Crystal, Symmetry, Case, Method, Remark, ²⁷Al quadrupolar coupling constant [MHz], Atomic spin population (Voronoi partitioning) [electrons]
wurtzite AlN, P63mc, "Y on Al's site next to a vacancy of N, charge +2, spin 1/2, about Cs symmetry, nucleus: Al with 3 N at 1.82 to 1.85 Å, with the most spin, mean of 2 alike", r2SCAN on HSE06 geometries, -, 21.4, 0.228
α-aluminum oxide, R-3c, "cobalt interstitial defect (Coᵢ), charge 0, spin 1/2, about C1 symmetry, nucleus: Al with 6 O at 1.89 to 1.95 Å, 2.31 Å from the atom with the most spin", PBEsol on HSE06 geometries, this charge is never the stable one, -4.36, -0.003